Simulation summary

Crystal, Space group, System, Functional, Remark, Result
transition state of the gas-phase reaction CoCp2 + Si(OH)(NH2)3 → Co(OSi(NH2)3)Cp + CpH, -, doublet path; second reactant: a molecular model of a silanol on nitride; surface modeled: silicon nitride, ωB97X-D3(BJ), "another of the model's groups binds in the highest saddle, which may lie too low", r_Co–C (breaking bond) 2.21 Å; Mayer bond order for the Co-C bond being cleaved 0.91; r_H–O (breaking bond) 1.31 Å; Mayer bond order for the H-O bond being cleaved 0.31; bond-forming Co···O distance 1.89 Å; Mayer bond order between the bond-forming Co and O atoms 0.56
AlN(10-10) with adsorbed NH2 (one per top Al) and H (one per top N), -, "reaction N-H* + N-AlMe2* → (N)2AlMe* + CH4 (later ligand exchange; following N-H* + AlMe3 → N-AlMe2* + CH4; the grafted Al is bonded to one N and one NH2 of the surface), in-plane supercell area 0.93 nm²", r²SCAN+rVV10, -, net Bader charge of the reacting Al atom at the saddle point 2.45 e; net Bader charge of the reacting C atom at the saddle point -0.57 e
process OsOCl2(g) + e⁻ → OsOCl(g) + Cl⁺(g) + 2e⁻, -, -, B2GP-PLYP-D3(BJ)//ωB97X-D3(BJ), "not checked against measurements; includes a large, rough spin-orbit shift", reaction threshold energy from thermochemistry at 0 K 16.68 eV
elementary step RuO3(OH)* + H* → RuO3* + H2O* on Ru(10-15), -, -, harmonic transition-state theory on RPBE//rev-vdW-DF2, "the saddle is only one stage's, and another may be higher; DFT didn't follow the whole path", log10 of the forward rate constant in site⁻¹ s⁻¹ at 200 °C and unit coverages 2.6; log10 of the forward rate constant in site⁻¹ s⁻¹ at 300 °C and unit coverages 4.6; log10 of the forward rate constant in site⁻¹ s⁻¹ at 400 °C and unit coverages 5.9; base-10 logarithm of the per-site reverse rate constant in s⁻¹ at 300 °C and unit coverages 3.4
Pt5AgSi, P4/mmm, -, r2SCAN meta-GGA, not checked against measurements, ballistic conductance per unit area across the (001) plane 0.879 ×10¹⁵ S/m²; ballistic conductance per unit area across the (100) plane 0.881 ×10¹⁵ S/m²; ballistic conductance per unit area across the (110) plane 0.866 ×10¹⁵ S/m²; ballistic conductance per unit area across the (101) plane 0.917 ×10¹⁵ S/m²; ballistic conductance per unit area across the (111) plane 0.871 ×10¹⁵ S/m²; orientation-averaged ballistic conductance per unit area 0.898 ×10¹⁵ S/m²
TiReSi, P-62m, r2SCAN structure, r²SCAN + spin-orbit coupling, -, average carrier speed at the Fermi level 3.61 ×10⁵ m/s
clean Mo(110) surface, -, "reaction Mo(PhEt)2 → C16H19Mo* + H* (by C-H scission; Mo(PhEt)2 = bis(ethylbenzene)molybdenum) at a full inhibitor layer of aniline (bound by aniline → C6H6N* + ½ H2; 2.6 per nm²), 10 Pa gas pressure, 1.54 nm² cell", transition-state theory on r²SCAN+rVV10, "not checked against measurements; a spectator ligand has slipped on or left its metal; a structure isn't fully relaxed; an unconfirmed saddle; the inhibitors move aside, over an unknown barrier; with estimated vibrations", log10 of the reaction probability per surface collision at 250 °C -21.7
monoclinic hafnia, P21/c, "N_i-Zr_Hf complex, charge +3, C1 symmetry, local vibrational mode: the highest of 2", r2SCAN meta-GGA, "its lab check passed, but had no case like this; the structure may be metastable in r2SCAN", change in harmonic vibrational frequency on ¹⁵N labelling of the ¹⁴N atom of the defect -24.7 1/cm